1. MgCdO2 (R-3m), +2% biaxial strain in the (0001) plane, other dimensions held: mBEEF strain energy 8.731 meV/atom, ⟨σ∥⟩ (tension positive) 6.294 GPa
2. SrZn2Al2 (I4/mmm), on the lattice of LaZn2Al2: DFT (r2SCAN) phonon contribution to the basal-plane electrical resistivity at 300 K 8.588 micro-ohm cm, phonon-limited electrical resistivity ρc at 300 K 10.49 micro-ohm cm, electron-phonon coupling strength λ 0.307, electron MFP at 300 K 14.63 nm